Calculated properties

Sr11PdTa8O32 (P2) | DFT-HSE06 | net magnetization: 0.0 μ_B/atom
Ca3AuI5 (P-3m1) | r²SCAN+rVV10 | net magnetization: 0.0 μ_B/atom
RaBi2Te4 (R-3m) | r²SCAN+rVV10 | net magnetization: 0.0 μ_B/atom
Ga4Al12SiAs15 (I-43m) | DFT-r2SCAN | net magnetization: 0.0 μ_B/atom
monoclinic lanthanum dititanate | DFT-r2SCAN | net magnetization: 0.0 μ_B/atom
MgAl2SiN4 (Pc) | r²SCAN+rVV10 | net magnetization: 0.0 μ_B/atom
YTcSi2 (Cmcm) | DFT-r2SCAN (remark: the magnetic order is undecided) | net magnetization: 0.1 μ_B/atom
Ga5GeBiAs3 (Cm) | DFT-r2SCAN | net magnetization: 0.0 μ_B/atom
CuZn4S4Cl (P2_13) | DFT-r2SCAN | net magnetization: 0.0 μ_B/atom
CaFeTi(PO4)3 (R3c) | DFT-HSE06 | net magnetization: 0.0 μ_B/atom
Pt4In (P4/m) | DFT-r2SCAN | net magnetization: 0.0 μ_B/atom
Li8Th3HfTe12 (C2) | DFT-r2SCAN | net magnetization: 0.0 μ_B/atom
Ta2Al2GeSi (Amm2) | DFT-r2SCAN | net magnetization: 0.0 μ_B/atom
sodium digermanate (Na2Ge2O5) (P2_1/c) | HSEsol | net magnetization: 0.0 μ_B/atom
ThSi2-type yttrium disilicide (I4_1/amd) | DFT-r2SCAN | net magnetization: 0.0 μ_B/atom
CrVO4-type indium(III) phosphate (Cmcm) | DFT-HSE06 | net magnetization: 0.0 μ_B/atom
Y2ThGeON4 (I4/mcm) | DFT-r2SCAN | net magnetization: 0.0 μ_B/atom
CsLiGa2Te2Se2 (C2/m) | r²SCAN+rVV10 | net magnetization: 0.0 μ_B/atom
GdAg18Rh5F36 (P-1) | DFT-r2SCAN (remark: the magnetic order is undecided) | net magnetization: 0.1 μ_B/atom
TaNF2 (Pnma) | r²SCAN+rVV10 | net magnetization: 0.0 μ_B/atom
HgW2SeS3 (P2/m) | DFT-r2SCAN | net magnetization: 0.0 μ_B/atom
Ba5NiBi3 (P6_3/mcm) | DFT-r2SCAN (remark: the magnetic order is undecided) | net magnetization: 0.1 μ_B/atom
scheelite-type yttrium vanadate | DFT-HSE06 | net magnetization: 0.0 μ_B/atom
Co5Be4Al (P4/mmm) | DFT-r2SCAN | net magnetization: 0.0 μ_B/atom